isolated neutral P–La atom pair, lowest-lying state found, measured from the free-atom dissociation limit by scalar-relativistic CCSD(T) (remark: not checked against measurements) => V(r = 2 Å) -1.467 eV, V(r = 2.2 Å) -3.148 eV
monolayer WSe2 with an adsorbed In_3 cluster, no reaction with the surface by rev-vdW-DF2 (remark: the same calculation in r2SCAN+rVV10 missed its lab check) => energy of the heaped or upright form less the flat-lying form 0.33 eV
the reaction Al(CH2CHCH2)(N(CH3)2)* → Al(CH2CHCH2)* + N(CH3)2* on Al/Co-terminated CoAl(110) by r2SCAN+rVV10//rev-vdW-DF2 (remark: the same calculation in rev-vdW-DF2 missed its lab check; the slab's lower magnetic state isn't used) => activation energy from the adsorbed reactant 0.94 eV
gaseous NbBr by r2SCAN-D4//PBE0-D3(BJ) => energy of the broken-symmetry triplet relative to the quintet 60.2 kJ/mol
Si–N bond rupture in the Si(OSiH3)3-NHSiH3 cluster model of silicon oxynitride on reaction with H2O in aqueous medium, extra explicit H2O: 3, medium: pure water, mechanism: associative by PBE0-D3(BJ)/SMD//B3LYP-D4 (remark: this method missed its lab check) => complexation free energy at 25 °C (reactant complex minus separated reactants) 24.4 kJ/mol, first transition-state free energy referenced to the reactants at infinite separation (silicon–oxygen bond formation, 25 °C) 52.7 kJ/mol, G(first intermediate, adduct) − G(separated reactants) at 25 °C 48.0 kJ/mol, Gibbs free energy of the second transition state (H transfer) relative to the separated reactants at 25 °C 77.5 kJ/mol, ΔG(IM2) relative to isolated reactants (adduct, T = 25 °C) 74.3 kJ/mol, Gibbs free energy of the third intermediate (adduct) relative to the separated reactants at 25 °C 27.5 kJ/mol
amorphous Ga-Zn-O with Ga:Zn = 5:1, O atom (bonded to 3 Ga; 2.41 Å from the defect) at an O vacancy holding one H (charge -1; as H on metal; the missing O was bonded to 3 Ga; nearest metals Ga at 1.6 Å, Ga at 1.8 Å, Ga at 2.1 Å, Ga at 3.4 Å and Ga at 3.4 Å) by HSE06 on r2SCAN geometries (remark: such values missed their lab check; a learned potential made the glass; metals trap two of the electrons, and in HSE06 such forms are almost never as stable as charge +1) => ¹⁷O C_Q 4.32 MHz
isolated neutral Si–Ru atom pair, energies in the center-of-mass system, collision at zero impact parameter, lowest state found by scalar-relativistic MP2 (remark: not checked against measurements) => minimum interatomic separation R_min in a collision at 30 eV 1.220 angstrom, minimum interatomic separation R_min in a collision at 100 eV 0.993 angstrom, minimum interatomic separation R_min in a collision at 300 eV 0.762 angstrom, minimum interatomic separation R_min in a collision at 1000 eV 0.525 angstrom, minimum interatomic separation R_min in a collision at 3000 eV 0.355 angstrom
aniline adsorbed on fluorinated monoclinic HfO2(-111), with 18.3 F per nm², molecular adsorbate, areal density 0.76 nm⁻² by rev-vdW-DF2//r2SCAN+rVV10 (remark: not checked against measurements; the surface is metastable, as it has a lower form; a bond of the surface opens) => adsorption energy, defined as E(adsorbate/surface) − E(surface) − E(free adsorbate) -1.51 eV